Computed values

1. aqueous-phase splitting of the Ga(OH)2(H2O)-OIn(OH)2(H2O) cluster at its Ga-O linkage by HCl (model for IGZO, ITO and other In, Ga, Zn or Sn oxides), with 3 extra waters treated explicitly, 1 mol L⁻¹ preassembled etchant, metal first coordinates the incoming group: B3LYP-D4/C-PCM (remark: this method missed its lab check; the metal has fewer neighbors than in many solids, so may react far more easily than its film; the metal may hold too few waters; ωB97M-V's barriers on metals are below measured ones; forms with a further bridge, which can be much lower, were left out) G(top) − G(bottom) at 25 °C for the two points that set the ωB97M-V barrier 34.4 kJ/mol
2. aqueous-phase rupture of the Si–O linkage by H2O, facilitated by H3PO4, in zirconium silicate modeled as the cluster SiF3-OZr(OH)3, 3 added explicit waters, c(etchant) = 1 mol/L, along the associative path: B3LYP-D4/C-PCM (remark: this method missed its lab check; the metal has fewer neighbors than in many solids, so may react far more easily than its film; the metal may hold too few waters; forms with a further bridge, which can be much lower, were left out) G(top) − G(bottom) at 25 °C for the two points that set the ωB97M-V barrier 62.3 kJ/mol